Calculated properties

the spin-polarised Bethe-Salpeter equation (on G0W0's levels from HSE06) run on cobalt blue (CoAl2O4) finished: lowest d–d excitation energy from the Bethe–Salpeter equation = 0.01 eV
the spin-polarised Bethe-Salpeter equation (on G0W0's levels from HSE06) run on trigonal K3V3O8 (space group P-3m1) finished: lowest d–d excitation energy from the Bethe–Salpeter equation = 0.37 eV
the spin-polarised Bethe-Salpeter equation (on G0W0's levels from HSE06) run on cubic NiO finished: lowest d–d excitation energy from the Bethe–Salpeter equation = 1.06 eV